formula  space group  system  theory  difference between the highest and lowest coefficients of linear thermal expansion along the lattice axes over 300–1600 K, from molecular dynamics with a universal machine-learning interatomic potential [×10⁻⁶ K⁻¹]
Al2WO6  P-31m  temperature: 1600  PET-MAD  2.3